{"compound": "hafnium zirconium nitride Hf₂ZrN₄", "space_group": "No. 122", "system": "(001) surface", "method": "r²SCAN", "remark": "may be polar", "surface energy [J/m²]": 2.11}
{"compound": "lithium lutetium telluride LiLu₂Te₄", "space_group": "No. 166", "method": "r²SCAN+rVV10", "calculated band gap [eV]": 0.00}
{"compound": "scheelite-type scandium vanadate", "space_group": "No. 88", "system": "ion: H, by: interstitial, directions: 3", "method": "r²SCAN+U (on a learned potential's structures, which DFT didn't relax again where its forces were small, with any size correction from that potential's own relaxations)", "remark": "here with no correction for the supercell's size", "migration barrier for interstitial H in all three directions [eV]": 0.58}
{"compound": "KSn2I4Br", "space_group": "Cmcm", "method": "DD-RSH-CAM with spin-orbit coupling", "calculated band gap [eV]": 2.25}